interstitial H near the interface of amorphous ZrO2 on amorphous Al2O3, 5.8 Å into the amorphous ZrO2 from interface 2, bonded to 1 O at charge +1, bonded to 2 Zr at charge -1
functional: HSE06
remark: one site in one model; this method missed its lab check
(+1/-1) charge transition level above the VBM of amorphous ZrO2: 4.01 eV
(+1/-1) charge transition level below the CBM of amorphous ZrO2: 1.06 eV
(+1/-1) charge transition level above the VBM of amorphous Al2O3: 3.64 eV
(+1/-1) charge transition level below the CBM of amorphous Al2O3: 1.80 eV